DFT results

compound  space group  case  functional  mean distance from B to 3 N neighbours (for the defect's B) [Å]  net spin moment [μB]
β-Si3N4  P63/m  B on Si's site next to Si on N's site, charge +1, C1 symmetry  r2SCAN meta-GGA  1.528  1